DFT results

compound, case, theory, remark, core-level Si 2p binding-energy shift (relative to the mean line inside the Si without the defect) [eV]
Si(001) with an overlayer of SiO2 (model 2), "Si atom (bonded to 1 H at 1.63 Å, 1 O at 1.64 Å and 2 Si at 2.35 Å; bonded to the added H; 2.8 Å into the Si from the interface) at a regular Si-Si bond with added H (charge +1; 1.9 Å into the Si from the interface) in a stack", r²SCAN ΔSCF on HSE06 geometries, atoms' shifts narrowly missed their lab check; one small model of the interface; the frozen core made Si's shifts 12% too large in test molecules, 2.15